Hf1 In1 Mn1 S3 in Cmcm | r2SCAN | elastic constant (C44) 24.0 GPa | elastic constant (C55) 34.3 GPa | elastic constant (C66) 8.3 GPa
Y11Sn10 in I4/mmm | r2SCAN | elastic constant (C11) 114 GPa | elastic constant (C12) 52.2 GPa | elastic constant (C13) 41.2 GPa | elastic constant (C33) 104 GPa | elastic constant (C44) 37.6 GPa | elastic constant (C66) 50.2 GPa
Al5 In1 Sr5 in P-6m2 | r2SCAN | elastic constant (C11) 69.1 GPa | elastic constant (C12) 19.0 GPa | elastic constant (C13) 19.6 GPa | elastic constant (C33) 73.0 GPa | elastic constant (C44) 17.4 GPa
β-uranyl sulfate | r2SCAN | elastic constant (C11) 124 GPa | elastic constant (C12) 13.4 GPa | elastic constant (C13) 22.3 GPa | elastic constant (C22) 19.9 GPa | elastic constant (C23) 16.2 GPa | elastic constant (C33) 56.6 GPa
MnV3(PO4)6 in P1 | r²SCAN+U | elastic constant (C44) 50.5 GPa | elastic constant (C55) 49.3 GPa | elastic constant (C66) 64.0 GPa | elastic constant (C14) -10.0 GPa | elastic constant (C15) 6.7 GPa | elastic constant (C16) 2.2 GPa
C2 Hf3 in R-3m | r2SCAN | elastic constant (C11) 391 GPa | elastic constant (C12) 84.5 GPa | elastic constant (C13) 64.1 GPa | elastic constant (C33) 340 GPa | elastic constant (C44) 35.7 GPa | elastic constant (C14) -33.3 GPa
Ga1 Ge1 Rh1 Ru1 in F-43m | r2SCAN | elastic constant (C11) 363 GPa | elastic constant (C12) 146 GPa | elastic constant (C44) 51.5 GPa
Rb3TlO3 in P21/c | r2SCAN | elastic constant (C46) 1.5 GPa
Ir1 La1 Sr2 in Amm2 | r²SCAN+rVV10 | elastic constant (C11) 79.8 GPa | elastic constant (C12) 30.0 GPa | elastic constant (C13) 10.8 GPa | elastic constant (C22) 67.4 GPa | elastic constant (C23) 18.1 GPa | elastic constant (C33) 39.1 GPa
Cr1 K1 O7 V2 in P2/c | r²SCAN+U | elastic constant (C46) -16.6 GPa
Mn2CoB2 in Cmmm | r2SCAN | elastic constant (C44) 168 GPa | elastic constant (C55) 200 GPa | elastic constant (C66) 174 GPa
Ca3(BO3)2 (calcium orthoborate) in P-1 | r2SCAN | elastic constant (C11) 188 GPa | elastic constant (C12) 60.5 GPa | elastic constant (C13) 63.1 GPa | elastic constant (C22) 119 GPa | elastic constant (C23) 70.7 GPa | elastic constant (C33) 150 GPa
Ca2Rh3Au in R-3m | r2SCAN | elastic constant (C11) 206 GPa | elastic constant (C12) 97.7 GPa | elastic constant (C13) 78.4 GPa | elastic constant (C33) 184 GPa | elastic constant (C44) 53.5 GPa | elastic constant (C14) 13.9 GPa
Cu1 O7 S2 in P-1 | r2SCAN | elastic constant (C45) 6.1 GPa | elastic constant (C46) -10.9 GPa | elastic constant (C56) -4.8 GPa
C14H12MnNO3 in P-1 | r²SCAN+rVV10 | elastic constant (C45) 0.7 GPa | elastic constant (C46) -1.3 GPa | elastic constant (C56) -0.3 GPa
enargite-type Cu3SbS4 | r2SCAN | elastic constant (C11) 118 GPa | elastic constant (C12) 59.3 GPa | elastic constant (C13) 45.5 GPa | elastic constant (C22) 118 GPa | elastic constant (C23) 45.4 GPa | elastic constant (C33) 153 GPa
Sc4AgAl3 in Pmmm | r2SCAN | elastic constant (C44) 12.7 GPa | elastic constant (C55) 78.1 GPa | elastic constant (C66) 82.5 GPa
Ba1 Ca1 Cu1 F7 in P2_1/c | r2SCAN | elastic constant (C11) 77.0 GPa | elastic constant (C12) 50.6 GPa | elastic constant (C13) 38.7 GPa | elastic constant (C22) 91.5 GPa | elastic constant (C23) 42.9 GPa | elastic constant (C33) 107 GPa
Mn1 Pt2 in I4_1/amd | r2SCAN | elastic constant (C11) 292 GPa | elastic constant (C12) 168 GPa | elastic constant (C13) 162 GPa | elastic constant (C33) 284 GPa | elastic constant (C44) 111 GPa | elastic constant (C66) 117 GPa
Ti2Ni3PdAl2 in P-4m2 | r2SCAN | elastic constant (C11) 271 GPa | elastic constant (C12) 106 GPa | elastic constant (C13) 159 GPa | elastic constant (C33) 218 GPa | elastic constant (C44) 79.6 GPa | elastic constant (C66) 35.5 GPa
ordered ZnSnSb1.5P0.5 in C2 | r²SCAN+rVV10 | elastic constant (C11) 94.3 GPa | elastic constant (C12) 41.0 GPa | elastic constant (C13) 30.1 GPa | elastic constant (C22) 82.3 GPa | elastic constant (C23) 42.5 GPa | elastic constant (C33) 93.6 GPa
P6 Sb4 Se18 in P2_1/c | r²SCAN+rVV10 | elastic constant (C11) 47.3 GPa | elastic constant (C12) 20.2 GPa | elastic constant (C13) 14.6 GPa | elastic constant (C22) 39.4 GPa | elastic constant (C23) 10.5 GPa | elastic constant (C33) 31.4 GPa
Au1 Nb1 Zr2 in P4/mmm | r2SCAN | elastic constant (C11) 169 GPa | elastic constant (C12) 136 GPa | elastic constant (C13) 108 GPa | elastic constant (C33) 161 GPa | elastic constant (C44) 59.0 GPa | elastic constant (C66) 45.4 GPa
As3 Ga5 Te3 in Pmm2 | r²SCAN+rVV10 | elastic constant (C11) 110 GPa | elastic constant (C12) 15.6 GPa | elastic constant (C13) 35.9 GPa | elastic constant (C22) 103 GPa | elastic constant (C23) 35.8 GPa | elastic constant (C33) 83.7 GPa